Crystal	System	Theory	Effective number of nearest neighbors of Be	Mean bond distance of Be to its bonded neighbours [Å]	Effective number of nearest neighbors of Zr	Mean bond distance of Zr to its bonded neighbours [Å]	Effective number of nearest neighbors of O	Mean bond distance of O to its bonded neighbours [Å]
polar orthorhombic ZrO2 (space group 29) with cation-site Be at 3.12% and compensating O vacancies on 1.56% of the O sublattice	polar-phase (001) in-plane lattice, ε∥ = +2%, this phase in its lowest-energy epitaxial orientation, single quasirandom Zr31BeO63 supercell	r2SCAN+rVV10	3.0	1.576	6.4	2.148	3.2	2.123